{"compound": "CoCu", "space_group": "P-6m2", "method": "PBEsol", "E_form [eV per atom]": 0.16}
{"compound": "cubic Na8SeS3", "space_group": "No. 221", "method": "PBEsol", "E_form [eV per atom]": -1.06}
{"compound": "half-Heusler MnNiAs", "method": "SevenNet-0 (machine-learned potential)", "E_form [eV per atom]": -0.22}
{"compound": "tetragonal RuCuAl4", "space_group": "No. 123", "method": "PBE", "E_form [eV per atom]": -0.29}
{"compound": "BiSbS3", "space_group": "R3m", "method": "PET-OMat-S+D3(BJ) (machine-learned potential)", "E_form [eV per atom]": -0.40}
{"compound": "monoclinic AlInGaTe2S2", "space_group": "No. 6", "method": "PBE", "E_form [eV per atom]": -0.40}
{"compound": "monoclinic PdNb2S3Se3", "space_group": "No. 8", "system": "sheet, 1-layer", "method": "r²SCAN+D3(BJ)", "E_form [eV per atom]": -0.83}
{"compound": "rhombohedral Pt4Bi5P3", "space_group": "No. 146", "method": "PET-OMat-S (machine-learned potential)", "E_form [eV per atom]": -0.26}